First-principles data

| formula | space group | case | method | remark | result |
|---|---|---|---|---|---|
| HCOOH(ad) → HCOO(ad) + H(ad) on EtCp/Mo(110) (EtCp precoverage 2.3 × 10¹⁴ cm⁻²) | - | periodic surface cell of 1.75 square nanometres | r2SCAN+rVV10//rev-vdW-DF2 | the same calculation in rev-vdW-DF2 missed its lab check on clean surfaces' barriers; any barrier to entering the layer is left out | TS energy vs. gas-phase reactant -1.29 eV |
| ordered Hf₀.₅Zr₀.₅O₂ | Pc | Co_Hf defect, polar orthorhombic phase, Hf and Zr in alternate (001) planes, charge 0, spin 5/2, about C1 symmetry, nucleus: Co with 6 O at 1.96 to 2.09 Å, part of the defect and with the most spin | PBEsol on HSE06 geometries | not checked against measurements; a lower, rearranged state exists | ⁵⁹Co nuclear quadrupole coupling constant 51.1 MHz |
| 4H-SiC | - | S_C-B_C pair, lowest formation energy configuration for each q | DD-r2SCAN | not checked against measurements | V_rel (q = 0) 15.0 Å^3; strain derivative of the formation energy in charge state 0 under tensile biaxial strain in the (001) plane -414 meV/%; strain derivative of the defect formation energy for uniaxial stress along [100] (tensile strain positive), charge state 0, minimum over defect orientations -169 meV/%; strain sensitivity of the defect formation energy under [100] uniaxial tensile stress, signed maximum over orientations (q = 0) -157 meV/% |
| alpha-Al2O3 | R-3c | Ca on Al's site next to interstitial H, charge -1, spin 1/2, about C1 symmetry, nucleus: O with 4 Al at 1.86 to 1.98 Å and 1 H at 2.06 Å, 2.06 Å from the atom with the most spin, the higher in isotropic coupling's size of 2 such | PBEsol on HSE06 geometries | this charge is never the stable one | isotropic part of the ¹⁷O hyperfine tensor -35.1 MHz; ¹⁷O anisotropic HFCC A_aniso (A∥ = A_iso + 2A_aniso) -8.76 MHz; ¹⁷O nuclear quadrupole coupling e²Qq/h 2.08 MHz; atomic spin population (Voronoi partitioning) 0.051 electrons |
| lone C adatom on the bare (010) face of NiSi (space group No. 62 in the Pnma setting, b shortest) | - | - | r2SCAN+rVV10 | the thin slab distorts; the surface is metastable, as it has a lower form | minimum adatom–Si distance in the ground-state adsorption geometry 1.80 Å; elevation above the unadsorbed surface's outermost atom at the energetically lowest site 0.50 Å; Bader charge at the most stable site -2.02 e; adatom local spin magnetic moment, magnitude, by Hirshfeld analysis at the energetically most favourable site 0.00 μB |
| hydroxylated hexagonal La2O3(0001), with 10.0 OH per nm² | - | etch step HF(g) → F (on 1 La) + H (on 1 OH), with the surface's La-O parted (HF splitting its H-F bond, starting over La and O), lateral cell size: 1.20 nm² | RPBE//r2SCAN+rVV10 | not checked against measurements; other bonds change too; the surface has many forms, and lower ones may exist; the surface is metastable, as it has a lower form | energy of the same dissociation relative to the separated reactants, product in its lowest-energy structure found even if bonded otherwise than in the equation -1.27 eV |
| amorphous organosilica (SiCOH) with a quarter of its siloxane linkages replaced by Si-CH₂-Si (represented by Si₃₂C₁₆O₄₈H₃₂) | - | reaction Si-O + H2S → Si-SH + H-O of one molecule with one Si-O bond, at one Si–O–Si linkage of 131°, 1.62 Å breaking bond selected for a low-energy final state, target Si bonded to 4 O, leaving O to 2 Si | PBE0-D3(BJ) on r2SCAN+rVV10 geometries | the glass is a bond-switching model | calculated zone-centre energy gap of the cell prior to the molecule's arrival 7.13 eV; calculated HOMO–LUMO gap of the reactant-complex cell at Γ 6.75 eV; calculated Γ-point band gap of the cell at the transition state 5.98 eV; calculated zone-centre energy gap of the cell at the product geometry 6.55 eV |
| out-diffusion of nitrogen at the (110) face of niobium | - | 1.6 N nm⁻², initial state: lowest-energy site 2.15–4.3 Å deep, final state: lowest-energy site ≤ 2.15 Å deep | RPBE on rescaled rev-vdW-DF2 geometries | the same calculation in rev-vdW-DF2 missed its lab check | effective barrier for the overall process, ZPE not included 1.78 eV |
| substrate-free ZrO₂ film 6 cation layers thick, cut parallel to the (1̄11) plane of the monoclinic P21/c crystal | - | 2 H₂O adsorbed on each face and 1 Sr for Zr with 1 V_O, all per 44 Å² cell, dopants mid-slab | r2SCAN+rVV10 | not checked against measurements | dopant solution energy (rocksalt SrO consumed, monoclinic ZrO₂ formed) 1.513 eV per Sr |
| cubic ordered AlSb₀.₇₅As₀.₂₅ | P4̄3m | Mn_Al defect, chemically ordered alloy | DD-RSH-CAM | this method missed its lab check | highest thermodynamically stable charge state 0.00 e; lowest thermodynamically stable charge state -1 e |
| bare GaAs(001)-β2(2×4) | - | reaction CCl4(g) → CCl3* + Cl* (dissociative adsorption; CCl3 goes to the As atom and Cl to the Ga atom) at a threefold atom at the trench's edge and the dimer atom that it bears (bare Ga and bare As), 2.55 nm² simulation cell | rev-vdW-DF2//r2SCAN+rVV10 | not checked against measurements; a carrier lies partly on the slab's underside | adsorption energy before reaction (negative if bound) -0.46 eV; reaction energy with the separated reactants as the zero of energy, to the product -1.98 eV |
| Si–N bond scission by aqueous HF/H₃PO₄ in the SiN_x model cluster Si(NH₂)₃-N(SiH₃)₂ | - | 1 M pre-complexed etchant, +3 explicit H2O, associative route | r2SCAN-D4/SMD//B3LYP-D4 | this method missed its lab check; the change with temperature is unreliable; probably overstates the barrier, as another protonated group would leave first; rough, as its top isn't a saddle; ωB97M-V's Si-N barriers are far below those from measured etch rates | log10 of the reaction rate per bond in 1/s from the Eyring equation at 80 °C with the preassociated etchant complex at 1 M -4.0; log10 of the reaction rate per bond in 1/s from the Eyring equation at 160 °C with the preassociated etchant complex at 1 M -1.0 |
| α-quartz SiO₂ | P3₂21 | Mg_Si-Hf_Si pair, lowest formation energy configuration for each q | DFT-r2SCAN | the pair may not be bound; depends on the cell's size; not checked against measurements | dε(-1/-2)/dP, referenced to the VBM 49 meV/GPa; pressure coefficient of the (-1/-2) transition level relative to the conduction band, as depth below the CBM 44 meV/GPa |
| V_P near the HfO₂/InP(001) interface with In termination | - | 2.0 Å into the InP from interface 2, the lower cation-terminated (001) face of InP against HfO2, at a site bonded to 4 In, Fermi level at the VBM of InP, against black P | DFT-HSE06 | one site in one model; not checked against measurements | formation energy of the +3 charge state 0.67 eV; formation energy of the +2 charge state 1.30 eV; formation energy of the +1 charge state 1.56 eV; formation energy of the -2 charge state 5.71 eV |
| near-interface trivalent germanium (two Ge back bonds, one O back bond), Al₂O₃ on Ge(001) | - | 0.9 Å into the Ge from interface 1, the upper (001) face of Ge against Al2O3, total charge 0, reaction: Ge• + HCl → Ge-Cl + H | r2SCAN+rVV10 | one path at one site in one model; the released atom ends up bonded, not free; not checked against measurements | E_a,fwd 0.25 eV |
| encounter complex for gas-phase conversion of IrH₃F₃ and AlH₃ into IrH₄F₂ and AlH₂F by ligand exchange | - | total spin 3/2 | ωB97X-D3(BJ) | - | Ir-F bond length (bond that breaks during the reaction) 2.15 Å; Ir–F Mayer BO (bond cleaved in the reaction) 0.26; Al-H bond length (bond that breaks during the reaction) 1.57 Å; Al–H Mayer BO (bond cleaved in the reaction) 0.96; Ir-H internuclear distance for the bond formed in going from reactants to products 3.99 Å; MBO of the Ir–H bond that forms in the reaction 0.00 |